With r²SCAN on r²SCAN+rVV10 geometries, we obtain for a surface Zn atom (bonded to 2 F and 2 O, and to Br of the adsorbate; 2.6 Å below the adsorbate-free surface's top heavy atom) beside reacted HBr (split into Br (on Zn) and H (on O)) on fluorinated w-ZnO(10-10), 11.9 F nm⁻² (adsorption density 0.75 nm⁻²) (remark: the surface is metastable, as it has a lower form; other products may be lower) an atoms-in-molecules (AIM) charge on Zn in the ground state of 1.35 e and a Zn Bader charge (core-hole state, incl. hole charge) of 1.93 e.

With r²SCAN, we obtain for Zn migration by the interstitial mechanism in Mo2C (space group Pbcn) (axes a < c < b) a net atomic charge of Zn from Bader analysis, lowest-energy state of -0.19 e, a magnetic moment of Zn in the lowest-energy state of 0 μB, a ΔV_rel (ground state) of 13.8 Å^3, a shortest Zn–C interatomic distance in the most stable configuration of 2.34 Å and a shortest Zn–Mo interatomic distance in the most stable configuration of 2.36 Å.

Calculations on the Zn_Ta defect in elemental tantalum (Ta) (space group Im-3m) with r²SCAN yield a Bader charge on Zn of -0.62 e, a local magnetic moment on Zn of 0 μB, a V_rel of -3.3 Å^3 and a minimum Zn-Ta distance of 2.88 Å.

Calculations on a Zn atom (bonded to 2 C) of intact adsorbed ZnEt2 on fluorinated monoclinic HfO2(-111) surface (18.3 F/nm²) (adsorption density 0.76 nm⁻²) with r²SCAN on r²SCAN+rVV10 geometries (remark: the surface is metastable, as it has a lower form; a bond of the surface opens) yield an atoms-in-molecules (AIM) charge on Zn in the ground state of 0.80 e, a Zn Bader charge (core-hole state, incl. hole charge) of 1.35 e and a gain in QTAIM electron population of the adsorbate due to the core hole (exaggerates the charge transfer) of 0.10.

Calculations on Zn_Al–Hf_Al in alpha-aluminum(III) oxide (space group R-3c) (charge 0, atom: Zn with 6 O at 1.90 to 2.31 Å, part of the defect) with r²SCAN yield a QTAIM atomic charge of Zn in the ground state of 1.33 e.

Calculations on interstitial Zn in amorphous GeO2 (for q = +1, averaged over cells with only the lowest-energy site of each counted) with r²SCAN (remark: a learned potential made the glass; charge or spin leaves the guest in some cells) yield a Bader charge on the Zn atom of 1.37 e and a total magnetic moment of 1 μB.